compound & space group & system & theory & remark & formation energy [eV] \\
\hline
In$_{2}$Sc$_{2}$YN$_{5}$ & #160 & neutral $\mathrm{V_{N}}$ (next to 6 Sc), 30-atom supercell, referenced to the pure elements & SCAN & doubtful: it includes the strain energy of another functional's geometry & 4.14 \\
Mg$_{6}$SiGe$_{2}$ & #71 & neutral $\mathrm{H_{i}}$, 36-atom supercell, referenced to the pure elements & r2SCAN & doubtful: it includes the strain energy of another functional's geometry & 1.17 \\
spinel CdCr2Se4 & Fd-3m & neutral Cr vacancy, 28-atom cell, from the pure elements & r2SCAN & - & 4.42 \\
Ga$_{4}$AsSb$_{3}$ & #38 & neutral $\mathrm{As_{Sb}}$ (site 2 of 2), 32-atom supercell, referenced to the pure elements & PBEsol & doubtful: it includes the strain energy of another functional's geometry & -0.20 \\
rhombohedral B4C & R-3m & neutral C vacancy (2-fold site), 60-atom cell, C-rich & r2SCAN & - & 0.37 \\
AgPt$_{3}$ & #65 & neutral $\mathrm{V_{Ag}}$, in-plane strain: +0.5% biaxial, plane: (110), cell size: 32 atoms, μ_Pt at the Pt-rich limit & PBEsol & - & 1.22 \\
Hf2TiCN2 & P3m1 & neutral Hf vacancy (next to 6 N), 24-atom cell, from the pure elements & PET-OMat-S (machine-learned potential) & - & 3.24 \\
GaInSc$_{2}$O$_{6}$ & #164 & neutral $\mathrm{Ga_{Sc}}$, 30-atom supercell, referenced to the pure elements & PBEsol & - & 3.59 \\
Mo$_{2}$WNbS$_{8}$ & #25 & neutral $\mathrm{V_{S}}$ (next to 2 Mo and 1 Nb), 24-atom supercell, referenced to the pure elements & PET-MAD-S 1.6 (machine-learned potential) & doubtful: it includes the strain energy of another functional's geometry & 2.97 \\
In$_{2}$CO & #160 & neutral $\mathrm{V_{C}}$, 28-atom supercell, referenced to the pure elements & r2SCAN+D3(BJ)-ATM & doubtful: it includes the strain energy of another functional's geometry & -1.39 \\
VAlC$_{2}$ & #186 & neutral $\mathrm{C_{i}}$, 32-atom supercell, referenced to the pure elements & PBEsol & - & 1.32 \\
Mo$_{2}$N & #194 & neutral $\mathrm{C_{i}}$, 24-atom host supercell, Mo-rich regime & AM05 & doubtful: it includes the strain energy of another functional's geometry & -0.85 \\